Calculated properties

formula  symmetry  method  ΔE_f [eV per atom]
In4AlPN4  Imm2  r²SCAN  -0.27
Al₂As₂Cs₂S  C2/m  PBEsol  -0.79
BrCsO₄  I4₁/amd  SevenNet-0+D3(BJ) (machine-learned potential)  -0.56
AuCoSn  I4/mmm  MACE-MPA-0 (machine-learned potential)  0.06